Calculations on an N atom (in F2N; bonded to 2 F, and to Pd of the surface) of reacted NF3 (split into F2N (on Pd) and F (on Pd)) on bare Pd(111) (coverage 0.95 per nm²) with r²SCAN+rVV10 (remark: other products may be lower) yield a d_N-F of 1.41 Å, a N(adsorbate)-Pd(surface) bond distance of 1.96 Å and a height along the surface normal, measured from the adsorbate-free slab's topmost heavy atom of 2.1 Å.